Simulation summary

At the hybrid DFT (HSE06) level, a neutral Ca-on-Pd antisite (Ca_{Pd}) in tetragonal Ca2RhPdN (P4/mmm) (40-atom supercell) (remark: doubtful: the average over energy may be far from the value at the Fermi level itself, and can even change the other way) shows a near-Fermi-level density of states (DOS, window half-width ≈ 0.4 eV) of 0.315 states/eV per atom.

According to DFT-PBEsol, orthorhombic MgRhIn2(001) (Cmcm) (film thickness 8.4 Å) has a near-Fermi-level density of states (DOS, window half-width ≈ 0.2 eV) of 0.524 states/eV per atom.

At the DFT-PBEsol level, neutral interstitial Cu (Cu_{i}) in trigonal Mg4CdZn3O8 (P3m1) (vs. pure elements, 48 atoms/cell) shows an E_f of 2.4 eV.

At the r2SCAN+rVV10+SOC level, an As atom occupying a Sb lattice site (As_{Sb}) (3-fold site) in stibnite Sb2S3 (1/16 substitution) (remark: doubtful: it includes the strain energy of another functional's geometry) shows a substitutional energy of 0.5 eV.

At the hybrid DFT (HSE06) level, cubic MgFeRhPt(110) (F-43m) (film thickness 8.6 Å) shows a WF of 4.4 eV.

According to DFT (r2SCAN), PdRh3Ni (Cm) has a theoretical density of 11.74 g/cm^3, an average nearest-neighbor distance ⟨d_NN⟩ of 2.626 Å, a lattice parameter along the a axis of 8.412 Å, a lattice parameter b of 3.766 Å, a unit cell dimension c of 5.965 Å and a lattice angle β of the conventional cell of 134.8 deg.

At the HSEsol level, hexagonal Ti5Sn3 (P63/mcm) shows a near-Fermi-level density of states (DOS, window half-width ≈ 0.4 eV) of 0.492 states/eV per atom.

According to mBEEF, Bi substituting for Sn (site 1 of 2) in PbSn3Te4 (Cmmm) (1 in 12) (remark: doubtful: it includes the strain energy of another functional's geometry) has a substitutional energy of 0.7 eV.

According to AM05, trigonal ZrMo2SiC4(11-20) (P3m1) (film thickness 8.5 Å) has a WF of 3.6 eV.

According to PBEsol+SOC, the (100) surface of UNi2P2 (I4/mmm) (7.4 Å film) has a specific surface energy of 2.1 J/m².

At the TASK level, rhombohedral Ni6Ga8Al(10-11) (R-3) (film thickness 11.1 Å) shows a WF of 4.4 eV.

According to DFT-PBEsol, orthorhombic PbSn3Te3Se (Amm2) has a mean bond length at the Se site for 6-fold coordination of 3.049 Å.

At the r2SCAN+rVV10 level, an Ag atom occupying a Cu lattice site (Ag_{Cu}) in rhombohedral YCuF6 (R-3) (1/4 substitution) shows a total spin moment per cell of 4 μB and a largest on-site spin moment of 1.269 μB.

At the DFT (r2SCAN) level, tetragonal Sr5Au4Ge (P4/mmm) shows a calculated band gap E_g of 0.0 eV.

At the CAM-B3LYP level, the neutral H vacancy (V_{H}) in orthorhombic LiH2SeI (Pmma) (40-atom supercell) (remark: doubtful) shows a calculated widest DOS gap near the Fermi level E_F of 4.270 eV.

According to hybrid DFT (HSE06), orthorhombic CaPtGe(100) (Imm2) (film thickness 4.3 Å) (remark: doubtful: it includes the strain energy of another functional's geometry) has a specific surface energy of 1.0 J/m².